DFT results

Zr2S3Se, Cl_S defect (site 1 of 3) in a sheet, 1 out of 18; HSE06; work function: 5.23 eV
Zr4V3N7 in R3m, Sc substituting for Zr (site 2 of 4), 25% Sc; r2SCAN; density of states within about 0.4 eV of the Fermi level: 0.491 states/eV per atom
rock-salt InP in Fm-3m; vdW-DF3-opt1; density of states within about 0.4 eV of the Fermi level: 0.497 states/eV per atom
Al3PAs2 in C2; LDA; calculated widest gap near the Fermi level: 1.387 eV; calculated gap between filled and empty levels: 1.387 eV
Sc3GaO6 in #148, Zn_Ga defect (site 1 of 2), 1 out of 4; PET-OMat-S (machine-learned potential); substitution energy: 2.28 eV
CrCuAl2 in #123, Fe_Cr defect, 1 out of 8; r2SCAN; density of states within about 0.4 eV of the Fermi level: 0.432 states/eV per atom; spin polarisation near the Fermi level: 14.14 %; net spin moment of the cell: 20.41 μB; largest spin moment on one atom: 2.927 μB
(010)-oriented Hf6CN5 surface in #65, t_film = 20.4 Å; r2SCAN; surface energy: 1.49 J/m2
Sr2OsO6 in #147, O_i⁰ defect, 27-atom host supercell; B1WC; calculated widest gap near the Fermi level: 1.405 eV; calculated gap between filled and empty levels: 1.405 eV
LaNi2Si2 in #129, Si_Ni⁰ defect (4-fold site), 30-atom host supercell; r2SCAN; density of states within about 0.4 eV of the Fermi level: 0.493 states/eV per atom
ZnCd4SeSTe3 in #8; PET-OMat-S (machine-learned potential); volume: 31.3 Å³/atom
V6Ge2P in #157, Vac_Ge⁰ defect, 27-atom host supercell; PBEsol; density of states within about 0.4 eV of the Fermi level: 0.801 states/eV per atom
YNbN2O in Pmc21, (010) surface, 18.5 Å film; HSE06; mean distance to the nearest neighbour: 2.009 Å; distance between the film's outermost nuclei: 16.83 Å; shortest distance between two atoms: 1.861 Å
(110)-oriented LiFeSi2O6 surface in #15, t_film = 12.6 Å; HSE06 (remark: not the ground state); surface energy: 0.61 J/m2
TiPt2Ga in #59, Ti_Pt⁰ defect, 32-atom host supercell; optPBE-vdW; density of states within about 0.4 eV of the Fermi level: 0.642 states/eV per atom
MgZrPd2, slab model of the (110) surface, t ≈ 9 Å, outermost Mg atoms replaced with Sn; LDA; work function: 4.22 eV
Sr3MgIn2 in P2/m; PBEsol; elastic Debye temperature: 205.8 K
MnPt4Fe2Co3 in #10; PBEsol; formation energy: -0.08 eV/atom
Nb2B3 in #63; HSE06; density of states within about 0.4 eV of the Fermi level: 0.235 states/eV per atom
Pd4Fe7PtCo4Ni4 in I4mm; r2SCAN; magnetic moment: 1.62 μB/atom
MgHg2Te3 in Imm2, Zn substituting for Mg, 1 in 5; r2SCAN; substitution energy: 0.98 eV
(110)-oriented CaYCu2Ga4 surface in #38, t_film = 8.9 Å; r²SCAN+SOC (remark: doubtful); density of states within about 0.2 eV of the Fermi level: 0.357 states/eV per atom
(101)-oriented PdZnIn4 surface in #123, t_film = 11.1 Å; HSE06; work function: 4.06 eV
RhNiCuZn in F-43m; vdW-DF-cx (remark: doubtful: it includes the strain energy of another functional's geometry); formation energy: -0.10 eV/atom
Y6Ru8BiSb in #10; PBEsol; formation energy: -0.24 eV/atom
MoPt9In2 in P4/mmm; r²SCAN+SOC; density of states within about 0.4 eV of the Fermi level: 0.582 states/eV per atom
Ba2InSe4 in #11; r2SCAN; density of states within about 0.4 eV of the Fermi level: 0.080 states/eV per atom
(100)-oriented K2CuNbSe4 surface in #70, t_film = 4.3 Å; r2SCAN (remark: doubtful: a missing or small moment may come from starting with too little spin, or none); surface energy: 0.95 J/m2
Al3PAsSb in #20; LDA; calculated widest gap near the Fermi level: 1.149 eV; calculated gap between filled and empty levels: 1.149 eV
TaIr in Pmma, Mn substituting for Ta (site 2 of 2), 1 in 12; HSE06; density of states within about 0.4 eV of the Fermi level: 0.538 states/eV per atom; spin polarisation near the Fermi level: -2.83 %; net spin moment of the cell: 3.781 μB; largest spin moment on one atom: 4.159 μB
AuCu3Sn2Bi2 in P3m1, (11-20) surface, 6.4 Å film; r2SCAN; mean distance to the nearest neighbour: 2.635 Å; distance between the film's outermost nuclei: 4.779 Å; shortest distance between two atoms: 2.493 Å
Nb2Ru3Al in P4/mmm, (110) surface, 6.6 Å film; PBEsol; work function: 4.65 eV
Pb3CdSSe3, two-dimensional structure; LDA (remark: doubtful); ionization potential: 4.98 eV